With r2SCAN, we obtain for Zr2Ru (space group Cmcm) a C_abs/V of a small sphere in water (400–700 nm) of 11 μm²/μm³ and a C_abs/V of a small sphere in water (700–1350 nm) of 3.7 μm²/μm³. With r2SCAN, we obtain for Ca2ScNbO6 (space group C2/m) a ΔHf of -3.4 eV per atom. With r²SCAN+U, we obtain for Ca6Co3RhO12 (space group P-1, triclinic) a mean atomic volume of 12 Å³ per atom. Calculations on MgRh2IrO6 (space group R3, rhombohedral) with HSE06 yield a magnitude of the largest Ir magnetic moment within atomic spheres of 0.50 μ_B.